DFT results

| Crystal | Symmetry | Case | Functional | Remark | Result |
|---|---|---|---|---|---|
| Co₂Zr₁₆As₁₇ | R-3m | - | r²SCAN | - | formation energy -1.23 eV per atom |
| Re₄V₃Nb | I4/mmm | (104)-oriented surface | r²SCAN | - | vacuum work function 4.15 eV |
| Ag5Al | P-62m | (10-10) surface | r²SCAN | - | surface formation energy 1.08 J/m² |
| Al₈GaN₉ | P3m1 | - | r²SCAN | - | magnetic moment 0.00 μB/atom |
| Pd2Pt4Au3 | C2/m | (001) surface, slab: large | r²SCAN | - | r²SCAN adsorption energy of O 2.57 eV; DFT-r2SCAN OOH adsorption energy 4.12 eV; E_ads(O) − E_ads(OOH) (r²SCAN) -1.56 eV |
| BaSrSF2 | Amm2 | - | r²SCAN+U ΔSCF, scaled to measurement | - | estimated position of the lowest-energy 4f–5d absorption of trivalent cerium 3.62 eV |
| Rb2CrSe3 | C2/m | (110) surface | r²SCAN+rVV10 | perhaps lowered by a distortion | surface formation energy 0.26 J/m² |
| BeMg₃K₄Te₄Cl₄ | P1 | - | r²SCAN | - | V/N 30.8 Å3/atom |
| GeSiSb₂As₂ | Pbam | point defect Hᵢ | the study of a defect (r²SCAN+rVV10, against HSE06's band edges) | - | defect formation energy E_f (EF at midgap, most favorable chemical potentials) 1.55 eV |
| HfNiS₂ | P3m1 | - | r²SCAN | - | magnetic moment 0.00 μB/atom |
| Ag₂VO₄H | P2₁ | - | optB88-vdW | - | V/N 13.7 Å3/atom |
| Cu₂BaO₄ | P4/mnc | - | r²SCAN+U | - | density 4.95 g/cm3; ΔE vs. competing phases 56 meV/atom |
| Au₇MgK₄ | P-3m1 | (0001)-oriented surface | the study of a molecule's splitting in DFT (RPBE, on a path from the gas that only a learned potential relaxed) | on (0001) | RPBE energy barrier for dissociative chemisorption of O₂(g) 0.00 eV |
| Na₂CsAs | Pmmn | (011)-oriented surface | r²SCAN+rVV10 | - | ionization energy 2.23 eV |
| Hf₂SrO₅ | Amm2 | neutral point defect V(O), μ_O at the O-rich limit | r²SCAN | - | E_form 7.19 eV |
| Au₃Ta₁₆Ge₃C₈ | Imm2 | - | r²SCAN | - | V/N 14.6 Å3/atom |
| Cs₁₈Br₁₉ | P2/m | - | r²SCAN | - | formation energy -1.96 eV per atom |
| Co₃ReGe₅Te₃ | Pc | (10-1)-oriented surface, spin-restricted | r²SCAN | may be polar | surface formation energy 0.92 J/m² |
| Cu₂BaO₂ | I4₁/amd | face: (1 1 6) | r²SCAN | - | area fraction of {116} facets in the Wulff shape 20 % |
| Bi₃Au₅ReSb₉ | P-3 | (10-11)-oriented surface | the study of adsorption in HSE06+D4 (starting from r²SCAN's structures) | - | energy of adsorption of COOH from the D4-corrected HSE06 hybrid functional -1.05 eV; energy of adsorption of HCOO from the D4-corrected HSE06 hybrid functional -1.06 eV; ΔEad(COOH) − ΔEad(HCOO) from D4-corrected HSE06 0.02 eV |
| yttrium oxytungstate (Y₂WO₆) | P2₁2₁2₁ | (112)-oriented surface | r²SCAN | - | surface formation energy 1.04 J/m² |
| Ir₂Co | P-3m1 | (0001)-oriented surface, slab: large | r²SCAN | - | DFT-r2SCAN H₂O adsorption energy -0.29 eV |
| ordered RhIn₀.₅Al₀.₅ | Fm-3m | (210)-oriented surface | r²SCAN+rVV10 | - | vacuum work function 4.48 eV |
| MoNb₂TiC₄ | P2₁/m | - | r²SCAN | - | V/N 10.8 Å3/atom |